Computed values

When monoclinic Mn<sub>3</sub>B<sub>4</sub> (C2/m) is calculated with HSE06, the electronic DOS in a window of about ±0.4 eV centered on the Fermi energy is 0.218 states/eV per atom, the DOS spin polarization near E<sub>F</sub> is -4.43 % and the largest atomic spin magnetic moment is 3.416 μ_B. When Mn3B4 (Immm) is measured, the ordered moment is 2.92 μB (powder, for Mn, Mn at 2(c) site, neutron diffraction). When Sr2TiRuO6 (Fm-3m) is calculated with r²SCAN+rVV10 (remark: doubtful), the electronic DOS in a window of about ±0.4 eV centered on the Fermi energy is 0.230 states/eV per atom. We ran r²SCAN+D3(BJ) on cubic AgAl<sub>7</sub> (Fm-3m) and found that its electronic DOS in a window of about ±0.4 eV centered on the Fermi energy is 0.319 states/eV per atom. We ran HSE06 on a neutral Pt-on-Si antisite (5-fold site) in BaPtSi3 (I4mm) (25-atom cell) and found that its electronic DOS in a window of about ±0.4 eV centered on the Fermi energy is 0.258 states/eV per atom. We ran LDA on neutral antisite Cu on the Al sublattice (CuAl) (site 1 of 5) in rhombohedral TiCuAl<sub>5</sub> (R3m) (cell size N<sub>atoms</sub> = 28) and found that its electronic DOS in a window of about ±0.4 eV centered on the Fermi energy is 0.555 states/eV per atom. We ran PBEsol on Cd substituting for Al in TiMo5Al2 (P-4m2) (1 in 8) and found that its electronic DOS in a window of about ±0.4 eV centered on the Fermi energy is 0.710 states/eV per atom. We ran MS1 on Cu2Pd8Pt (C2/m) and found that its electronic DOS in a window of about ±0.4 eV centered on the Fermi energy is 1.283 states/eV per atom. We ran r²SCAN on a neutral Rh-on-Cu antisite (site 2 of 3) in Rh3Cu5 (R-3m) (32-atom cell) and found that its electronic DOS in a window of about ±0.4 eV centered on the Fermi energy is 0.943 states/eV per atom. We ran N12 on WTi2C2Si (P3m1) and found that its electronic DOS in a window of about ±0.4 eV centered on the Fermi energy is 0.408 states/eV per atom. We ran HSE06 on a neutral Ga monovacancy (VGa) (8-fold site) in monoclinic Hf<sub>3</sub>Cu<sub>6</sub>Ga<sub>5</sub> (C2/m) (cell size N<sub>atoms</sub> = 28) and found that its electronic DOS in a window of about ±0.4 eV centered on the Fermi energy is 0.319 states/eV per atom. When Ca8Sb5Te (I-4) is calculated with LDA, the electronic DOS in a window of about ±0.4 eV centered on the Fermi energy is 0.485 states/eV per atom. We ran HSE06 on neutral antisite Nb on the Ta sublattice (NbTa) in rhombohedral Ta<sub>6</sub>Nb (R-3) (cell size N<sub>atoms</sub> = 35) and found that its electronic DOS in a window of about ±0.4 eV centered on the Fermi energy is 1.105 states/eV per atom. We ran PBEsol on substitutional Ru on the Ir site (RuIr) in tetragonal CaIr<sub>2</sub>Ge<sub>2</sub> (I4/mmm) (site fraction 1/10) and found that its electronic DOS in a window of about ±0.4 eV centered on the Fermi energy is 0.323 states/eV per atom. We ran PBEsol on substitutional Rh on the In site (RhIn) in B2 PdIn (12.5% Rh doping) and found that its electronic DOS in a window of about ±0.4 eV centered on the Fermi energy is 0.404 states/eV per atom. When tetragonal Zr<sub>5</sub>Ru (P4/mmm) is calculated with r²SCAN-L, the electronic DOS in a window of about ±0.4 eV centered on the Fermi energy is 1.137 states/eV per atom. When rhombohedral Co<sub>7</sub>Cu (R-3m) is calculated with vdW-DF-cx, the electronic DOS in a window of about ±0.4 eV centered on the Fermi energy is 1.108 states/eV per atom, the DOS spin polarization near E<sub>F</sub> is -63.09 % and the largest atomic spin magnetic moment is 1.615 μ_B.